Computed values

Formula; Space group; Case; Method; Cell volume per atom [Å^3/atom]
B₃N₂P; Imm2, No. 44; +1.2% biaxial strain in the (100) plane; r2SCAN; 7.9